DFT results

TM predicts that CuSrBaO3 in #15 (remark: doubtful: it includes the strain energy of another functional's geometry) has an alloy formation enthalpy from the Immm parent compounds Ba2CuO3 and Sr2CuO3 of 23.52 meV per atom.